Calculated properties

NH2 adsorbed on Ru(0001) precovered with 1.3 chd per nm², 1.59 nm² cell, chd: 1,3-cyclohexadiene
functional: r²SCAN+rVV10//rev-vdW-DF2
remark: the same calculation in rev-vdW-DF2 missed its lab check on clean surfaces; the search may have missed a lower arrangement of the layer; the clean surface's cell may differ in width
change in adsorption energy from the clean surface (positive if weaker): 0.14 eV

amorphous TiO2 with 4.1 OH per nm², reaction O-H* + Mo(NtBu)2(NMe2)2 → O-Mo(NtBu)2(NMe2)* + HNMe2 (Mo(NtBu)2(NMe2)2 = bis(tert-butylimido)bis(dimethylamido)molybdenum), 1.46 nm² cell
functional: r²SCAN+rVV10
remark: one patch of a glass that a learned potential made
Bader charge of the reacting O atom at the transition state: -1.26 e
Bader charge of the reacting H atom at the transition state: 0.58 e
Bader charge of the reacting Mo atom at the transition state: 2.30 e
Bader charge of the reacting N atom at the transition state: -1.16 e